First-principles data

Compound & Symmetry & System & Theory & Remark & Result \\
\hline
hexagonal ZrCr₆Ge₆ & P6/mmm, no. 191 & - & DFT (r2SCAN) & - & cell length a 5.016 Å; lattice parameter c 8.235 Å \\
cubic UNi₄Al & F4̄3m, no. 216 & neutral Ni-on-Al antisite, supercell size: 24 atoms & DFT (r2SCAN) & - & N(E) within ~0.4 eV of EF 1.255 states/eV per atom \\
rhombohedral SrNiGe₂(112̄0) slab & R3̄m, no. 166 & 4.0 Å slab & DFT (LDA) & doubtful: it includes the strain energy of another functional's geometry & γ_surf 1.21 J m⁻² \\
tetragonal Ga₂AlAs₃ & I4̄m2, no. 119 & neutral Ga vacancy, supercell size: 30 atoms & DFT-PBEsol & doubtful: the moment doesn't fit the electron count, so bands are partly filled on this k-mesh & total spin magnetic moment of the cell 0.753 Bohr magnetons; maximum local spin moment 0.043 Bohr magnetons \\
BaSr2AlO4F & I4/mcm & Ca substituting for Sr, 1 in 8 & DFT (r2SCAN) & - & theoretical largest energy gap near the Fermi level 5.186 eV; theoretical HOMO-LUMO gap 5.186 eV \\
In3GaPSb3 & P1 & Si substituting for P, 1 in 4 & DFT-PBEsol & doubtful & ΔE_sub 1.06 eV \\
tetragonal In₃NSb₂ & I4̄m2, no. 119 & neutral In vacancy (next to 2 N), supercell size: 30 atoms & DFT (LDA) & - & N(E) within ~0.4 eV of EF 0.316 states/eV per atom \\
triclinic ordered Sn₀.₄₃₇₅Ge₀.₃₁₂₅Si₀.₂₅ & P1, no. 1 & neutral Sn-on-Ge antisite (next to 1 Ge and 3 Sn), supercell size: 32 atoms & CAM-B3LYP & - & theoretical largest energy gap near the Fermi level 1.688 eV; theoretical HOMO-LUMO gap 1.688 eV \\
tetragonal Sc₂Ag₃ & I4/mmm, no. 139 & - & DFT (LDA) & - & N(E) within ~0.4 eV of EF 0.684 states/eV per atom \\
GaSiTe4 & I-4 & Zn substituting for Ga, 1 in 8 & DFT (r2SCAN) & - & N(E) within ~0.4 eV of EF 0.610 states/eV per atom \\
zinc-blende AlAs & F-43m & Cu substituting for Al, 1 in 16 & DFT (LDA) & doubtful: it includes the strain energy of another functional's geometry & ΔE_sub 2.50 eV \\
Co₂Pd₂Ni₅ & - & (100)-oriented slab, slab thickness of about 10 Å, surface indexed in the ordered cell & BEEF-vdW & - & magnetic moment per atom 0.86 μB per atom \\
tetragonal ordered AgGa₀.₅Al₀.₅Se₂ & I4̄, no. 82 & neutral Al vacancy, 32-atom cell, μi = μi(pure element) & DFT (LDA) & doubtful: it includes the strain energy of another functional's geometry & ΔEf 4.39 eV \\
monoclinic ordered In₀.₂Ga₀.₈As₀.₈Sb₀.₂(0 1 0) slab & Cm, no. 8 & 4.1 Å slab & DFT-PBEsol & - & γ_surf 0.50 J m⁻² \\
trigonal K₃H₂Cl & P3̄m1, no. 164 & - & hybrid DFT (HSE06) & - & compression modulus 14 GPa \\
cubic Cu₃AsS₄ & P4̄3m, no. 215 & Mo substituting for As, sublattice concentration 1/4 & DFT (r2SCAN) & - & cell length a 5.267 Å; mean dopant–neighbour distance over the 4 closest atoms 2.245 Å; atomic volume change ΔΩ/Ω0 0.451 % \\